DFT results

formula, case, functional, remark, separation between the P under attack and the departing O [Å], P–O distance (attacked atom to the molecule's O) [Å], "O–H distance (O from the molecule, H the transferred atom) [Å]", leaving O–transferred H separation [Å]
BPSG with an atomic ratio B:P:Si = 3:2:14 (modeled as Si₂₈B₆P₄O₇₅), "reaction P-O + CH3OH → P-OCH3 + H-O of one molecule with one P-O bond, single reactive P–O bond (1.58 Å, chosen for low TS energy), attacked P coordinated to 4 O, leaving O coordinated to 1 P and 1 Si, making 137° with the bond, molecule sitting beside it before reacting", r2SCAN+rVV10, the glass is a bond-switching model, 1.58, 3.06, 0.98, 4.12